{"formula": "gaseous WHF", "case": "name: fluorohydridotungsten", "xc": "ωB97M-V//ωB97X-D3(BJ)", "remark": "a ground state's spin is unsure", "E(anion//anion) − E(anion//neutral) [eV]": -0.09}
{"formula": "gaseous MoCl2Br3", "case": "name: tribromodichloromolybdenum", "xc": "ωB97M-V//ωB97X-D3(BJ)", "E(anion//anion) − E(anion//neutral) [eV]": -0.67}
{"formula": "gaseous WOF", "case": "name: fluorooxotungsten", "xc": "ωB97M-V//ωB97X-D3(BJ)", "remark": "a ground state's spin is unsure", "E(anion//anion) − E(anion//neutral) [eV]": -0.06}
{"formula": "gaseous NiOBr", "case": "name: bromooxonickel", "xc": "ωB97M-V//ωB97X-D3(BJ)", "E(anion//anion) − E(anion//neutral) [eV]": -0.02}